DFT results

Crystal  System  Theory  Remark  Impurity segregation energy at its preferred segregation site, relative to its preferred site in bulk rhodium (negative if bound) [eV]
N at the Σ3(111)[1-10] symmetric tilt CTB of fcc Rh  1.33 solute atoms per nm²  PBEsol  the same calculation in r2SCAN missed its lab check; the solute's site lies off the boundary plane  -0.01